Li4PCl (R-3m), -4.5% biaxial strain in the (0001) plane by GGA-PBEsol → (0001) out-of-plane strain 1.770 %
wurtzite InSb (P63mc), -0.8% biaxial strain in the (0001) plane by GGA-PBE → (0001) out-of-plane strain 0.392 %